With r2SCAN, we obtain for an O atom (bonded to 2 Ga; to 2 Ga and 1 Zn without the defect; 3.88 Å from the defect) at interstitial H (charge +1; as a hydroxyl; nearest metals Ga at 2.3 Å, Ga at 2.6 Å, In at 2.7 Å, Ga at 2.9 Å and Ga at 3.1 Å) in low-density a-InGaZnO₄ (ρ = 4.75 g/cm³) (remark: such values missed their lab check; a learned potential made the glass; includes a lasting rearrangement of the glass) a ¹⁷O QCC (C_Q) of -5.25 MHz and a η (EFG) of 0.71.
With HSE06 on r²SCAN geometries, we obtain for an O atom (bonded to 2 Ga and 1 Zn at 1.84 to 1.97 Å) (the lower in coupling of 2 such) in amorphous oxide with a metal composition of In:Ga:Zn = 1:3:2 (quenched sample no. 3, free of defects) (remark: such values missed their lab check; a learned potential made the glass) a ¹⁷O QCC (C_Q) of 4.45 MHz.
With HSE06 on r²SCAN geometries, we obtain for an O atom (bonded to 2 In and 1 Ga; 3.31 Å from the defect) at interstitial H (charge -1; as H on metal; nearest metals In at 1.9 Å, In at 2.1 Å, In at 2.9 Å, In at 3.0 Å and Zn at 3.4 Å) in amorphous oxide with a metal composition of In:Ga:Zn = 4:1:1 (remark: such values missed their lab check; a learned potential made the glass; usually not the lowest form at this charge) a ¹⁷O QCC (C_Q) of 5.47 MHz.
Calculations on an O atom (bonded to 1 In and 2 Ga at 1.82 to 2.20 Å) in amorphous indium-gallium oxide (1:5 In:Ga) (quenched sample no. 2, free of defects) with r²SCAN with semicore states (remark: such values missed their lab check; a learned potential made the glass) yield a ¹⁷O QCC (C_Q) of 6.34 MHz.
With HSE06 on r²SCAN geometries, we obtain for an O atom (bonded to 3 In and 1 Zn at 1.95 to 2.26 Å) in amorphous oxide with a metal composition of In:Ga:Zn = 3:1:2 (quenched sample no. 2, free of defects) (remark: such values missed their lab check; a learned potential made the glass) a ¹⁷O QCC (C_Q) of 2.83 MHz.
With HSE06 on r²SCAN geometries, we obtain for an O atom (bonded to 3 In and 1 Zn; 3.19 Å from the defect) at interstitial H (charge +1; as a hydroxyl; nearest metals In at 2.4 Å, In at 2.8 Å, Zn at 2.8 Å, In at 2.8 Å and In at 2.9 Å) in amorphous In-Ga-Zn oxide (In:Ga:Zn = 3:1:1) (remark: such values missed their lab check; a learned potential made the glass) a ¹⁷O QCC (C_Q) of -2.24 MHz.
With r2SCAN, we obtain for an O atom (bonded to 3 In and 1 Zn; 3.10 Å from the defect) at an O vacancy (charge 0; the missing O was bonded to 2 In, 1 Ga and 1 Zn; nearest metals Zn at 1.5 Å, In at 1.9 Å, Ga at 2.5 Å, In at 2.6 Å and Zn at 3.1 Å) in amorphous oxide with a metal composition of In:Ga:Zn = 2:1:2 (remark: such values missed their lab check; a learned potential made the glass) a ¹⁷O QCC (C_Q) of 2.38 MHz and a η (EFG) of 0.20.
Calculations on an O atom (bonded to 1 In, 1 Ga and 2 Zn at 1.91 to 2.25 Å) in amorphous oxide with a metal composition of In:Ga:Zn = 1:1:2 (quenched sample no. 1, free of defects) with HSE06 on r²SCAN geometries (remark: such values missed their lab check; a learned potential made the glass; the sign means little, as η is near 1) yield a ¹⁷O QCC (C_Q) of 1.71 MHz.
With r2SCAN, we obtain for an O atom (bonded to 4 Ga; 2.89 Å from the defect) at an O vacancy holding two H (charge 0; as two H on metals; the missing O was bonded to 3 Ga; nearest metals Ga at 1.6 Å, Ga at 1.8 Å, Ga at 2.7 Å, Ga at 2.8 Å and Ga at 3.4 Å) in amorphous Ga₂O₃ (remark: such values missed their lab check; a learned potential made the glass) a ¹⁷O QCC (C_Q) of -1.62 MHz and a η (EFG) of 0.41.
With r2SCAN, we obtain for an O atom (bonded to 2 In and 2 Zn; 3.01 Å from the defect) at an O vacancy holding two H (charge +2; as one H on metal and a hydroxyl; the missing O was bonded to 2 In and 2 Zn; nearest metals Zn at 1.9 Å, In at 2.0 Å, In at 2.3 Å, Zn at 3.0 Å and Zn at 3.5 Å) in amorphous indium-zinc oxide (1:2 In:Zn) (remark: such values missed their lab check; a learned potential made the glass) a ¹⁷O QCC (C_Q) of 2.65 MHz and a η (EFG) of 0.78.
Calculations on an O atom (bonded to 2 In and 1 Ga; to 3 In without the defect; 3.22 Å from the defect) at an O vacancy holding one H (charge -1; as H on metal; the missing O was bonded to 3 In and 1 Ga; nearest metals In at 2.0 Å, Ga at 2.1 Å, In at 2.5 Å, In at 3.3 Å and In at 3.6 Å) in amorphous indium-gallium oxide (3:1 In:Ga) with LAK on r²SCAN geometries (remark: such values missed their lab check; a learned potential made the glass; it may ionize in a larger cell; metals trap two of the electrons, and in HSE06 such forms are almost never as stable as charge +1; includes a lasting rearrangement of the glass) yield a ¹⁷O QCC (C_Q) of 4.11 MHz.
Calculations on an O atom (bonded to 4 In at 2.15 to 2.31 Å) (the lower in coupling of 2 such) in amorphous indium-zinc oxide (5:1 In:Zn) (quenched sample no. 1, free of defects) with r²SCAN with semicore states (remark: such values missed their lab check; a learned potential made the glass; the sign means little, as η is near 1) yield a ¹⁷O QCC (C_Q) of 2.39 MHz.
Calculations on an O atom (bonded to 2 Ga and 2 Zn at 1.86 to 2.15 Å) in amorphous gallium-zinc oxide (1:2 Ga:Zn) (quenched sample no. 1, free of defects) with LAK on r²SCAN geometries (remark: such values missed their lab check; a learned potential made the glass; the sign means little, as η is near 1) yield a ¹⁷O QCC (C_Q) of -1.94 MHz.
With HSE06 on r²SCAN geometries, we obtain for an O atom (bonded to 1 In, 1 Ga and 2 Zn; 3.52 Å from the defect) at interstitial H (charge -1; as a hydroxyl; nearest metals Ga at 2.4 Å, Zn at 2.6 Å, In at 2.7 Å, In at 2.7 Å and Zn at 3.0 Å) in amorphous In-Ga-Zn oxide (In:Ga:Zn = 1:3:6) (remark: such values missed their lab check; a learned potential made the glass; metals trap two of the electrons, and in HSE06 such forms are almost never as stable as charge +1; the sign means little, as η is near 1) a ¹⁷O QCC (C_Q) of 3.89 MHz.
With LAK on r²SCAN geometries, we obtain for an O atom (bonded to 1 In and 2 Zn; 3.65 Å from the defect) at an O vacancy holding one H (charge -1; as H on metal; the missing O was bonded to 3 In and 1 Zn; nearest metals Zn at 1.8 Å, In at 1.8 Å, In at 2.2 Å, Zn at 2.9 Å and In at 3.2 Å) in amorphous In-Zn oxide (In:Zn = 2:1) (remark: such values missed their lab check; a learned potential made the glass; it may ionize in a larger cell; metals trap two of the electrons, and in HSE06 such forms are almost never as stable as charge +1) a ¹⁷O QCC (C_Q) of 3.56 MHz.
Calculations on an O atom (bonded to 1 In and 3 Zn; 2.70 Å from the defect) at an O vacancy holding one H (charge -1; as H on metal; the missing O was bonded to 1 Ga and 3 Zn; nearest metals Ga at 1.7 Å, Zn at 2.0 Å, Zn at 2.5 Å, Zn at 2.6 Å and Zn at 3.3 Å) in amorphous oxide with a metal composition of In:Ga:Zn = 1:1:4 with HSE06 on r²SCAN geometries (remark: such values missed their lab check; a learned potential made the glass; it may ionize in a larger cell; metals trap two of the electrons, and in HSE06 such forms are almost never as stable as charge +1; includes a lasting rearrangement of the glass) yield a ¹⁷O QCC (C_Q) of 4.45 MHz.
With LAK on r²SCAN geometries, we obtain for an O atom (bonded to 3 In and 2 Zn; to 2 In and 2 Zn without the defect; 2.93 Å from the defect) at an O vacancy (charge 0; the missing O was bonded to 1 In and 3 Zn; nearest metals Zn at 1.4 Å, Zn at 1.8 Å, In at 2.0 Å, Zn at 2.5 Å and Zn at 3.1 Å) in amorphous indium-zinc oxide (1:3 In:Zn) (remark: such values missed their lab check; a learned potential made the glass; the structure isn't a minimum in HSE06) a ¹⁷O QCC (C_Q) of 1.95 MHz.
Calculations on an O atom (bonded to 3 In and 1 Zn; 3.19 Å from the defect) at an O vacancy holding two H (charge +2; as one H on metal and a hydroxyl; the missing O was bonded to 3 In; nearest metals In at 2.1 Å, In at 2.5 Å, Zn at 2.8 Å, In at 2.9 Å and Zn at 3.4 Å) in amorphous oxide with a metal composition of In:Ga:Zn = 4:2:3 with LAK on r²SCAN geometries (remark: such values missed their lab check; a learned potential made the glass) yield a ¹⁷O QCC (C_Q) of -1.03 MHz.
With HSE06 on r²SCAN geometries, we obtain for an O atom (bonded to 2 In and 2 Zn; 3.58 Å from the defect) at interstitial H (charge -1; as H on metal; nearest metals Zn at 1.7 Å, In at 1.7 Å, Zn at 2.5 Å, In at 3.1 Å and In at 3.3 Å) in amorphous oxide with a metal composition of In:Ga:Zn = 5:1:3 (remark: such values missed their lab check; a learned potential made the glass; usually not the lowest form at this charge) a ¹⁷O QCC (C_Q) of 2.41 MHz.
With r2SCAN, we obtain for an O atom (bonded to 1 Ga and 2 Zn; 3.89 Å from the defect) at interstitial H (charge -1; as a hydroxyl; nearest metals Ga at 2.3 Å, Zn at 2.3 Å, In at 2.6 Å, Ga at 2.8 Å and Ga at 3.0 Å) in amorphous oxide with a metal composition of In:Ga:Zn = 1:2:1 (remark: such values missed their lab check; a learned potential made the glass; it may ionize in a larger cell; metals trap two of the electrons, and in HSE06 such forms are almost never as stable as charge +1) a ¹⁷O QCC (C_Q) of 5.32 MHz and a η (EFG) of 0.65.
With HSE06 on r²SCAN geometries, we obtain for an O atom (bonded to 1 In, 2 Ga and 1 Zn; 3.40 Å from the defect) at interstitial H (charge -1; as a hydroxyl; nearest metals Ga at 2.4 Å, Zn at 2.4 Å, Ga at 2.6 Å, In at 2.8 Å and Zn at 2.9 Å) in amorphous oxide with a metal composition of In:Ga:Zn = 2:2:1 (remark: such values missed their lab check; a learned potential made the glass; it may ionize in a larger cell; metals trap two of the electrons, and in HSE06 such forms are almost never as stable as charge +1) a ¹⁷O QCC (C_Q) of -3.32 MHz.
With r2SCAN, we obtain for an O atom (bonded to 2 In and 1 Ga; 2.27 Å from the defect) at an O vacancy (charge +2; the missing O was bonded to 2 In and 1 Ga; nearest metals Ga at 1.8 Å, In at 2.5 Å, In at 2.6 Å, In at 2.9 Å and In at 3.4 Å) in amorphous indium-gallium oxide (2:1 In:Ga) (remark: such values missed their lab check; a learned potential made the glass; includes a lasting rearrangement of the glass) a ¹⁷O QCC (C_Q) of 4.44 MHz and a η (EFG) of 0.87.
Calculations on an O atom (neighbours Zn at 1.90 Å (which has 4 O), Zn at 1.96 Å (4 O), In at 2.15 Å (5 O), In at 2.51 Å (6 O); 2.7 Å from the defect) at an O vacancy holding one H (charge +1; as H on metal; the missing O was bonded to 3 In and 1 Zn; nearest metals In at 1.9 Å, In at 2.5 Å, Zn at 2.6 Å, In at 2.7 Å and In at 3.3 Å) in amorphous oxide with a metal composition of In:Ga:Zn = 2:1:1 with LAK on r²SCAN geometries (remark: such values missed their lab check; a learned potential made the glass; includes a lasting rearrangement of the glass) yield a ¹⁷O QCC (C_Q) of -1.22 MHz and a η (EFG) of 0.48.
With HSE06 on r²SCAN geometries, we obtain for an O atom (bonded to 2 In and 2 Zn; 3.05 Å from the defect) at an O vacancy (charge 0; the missing O was bonded to 1 In, 1 Ga and 2 Zn; nearest metals Ga at 1.7 Å, In at 1.9 Å, Zn at 2.0 Å, Zn at 2.6 Å and Ga at 2.8 Å) in amorphous oxide with a metal composition of In:Ga:Zn = 2:1:3 (remark: such values missed their lab check; a learned potential made the glass; it may ionize in a larger cell) a ¹⁷O QCC (C_Q) of 3.48 MHz.